First-principles data

elementary step Al(CH3)3I* + * → Al(CH3)3* + I* on Mo(110) | harmonic transition-state theory on r²SCAN+rVV10//rev-vdW-DF2 (remark: the same calculation in rev-vdW-DF2 missed its lab check on barriers; further bonds break past the saddle) | log10(k_rev/s⁻¹) at 300 °C, per site at unit coverages: 2.4